Calculated properties

r2SCAN+rVV10 predicts that CsLi2Bi (Pmmn) has a volume of 32.9 Å^3/atom.
r2SCAN predicts that CaNi4As3 (P4/mmm) has a shear modulus of elasticity of 42 GPa and a Young's modulus of elasticity of 112.3 GPa.
r2SCAN predicts that ordered K1.5Na0.5FeO4 (P-3m1) has a volume of 15.4 Å^3/atom.
the RPA on formation and cohesion (on r2SCAN's orbitals) predicts that Hf6CoGa2 (P-62m) has a cohesive energy E_coh from ACFDT-RPA of 5.67 eV atom⁻¹.
r2SCAN gives Sc3TaN4 (Cmmm) a shear modulus of elasticity of 188 GPa and a Young's modulus of elasticity of 450 GPa.
r2SCAN+U predicts that mercury(II) molybdate (C2/c) has a ρ of 7.25 g/cm3 and a formation energy with respect to competing phases of -61 meV/atom.
r2SCAN gives W5Mn4Ru (P4/mmm) a ρ of 14.55 g/cm3, a formation energy with respect to competing phases of 320 meV/atom, an energy of cohesion of 5.65 eV atom⁻¹ and a Fermi-level density of states of 0.78 per eV per atom.
derived from ABINIT (r2SCAN) and from the RPA on formation and cohesion (on r2SCAN's orbitals) gives BaMg2S3 (Immm) a formation energy difference (RPA − DFT) of -0.05 eV atom⁻¹.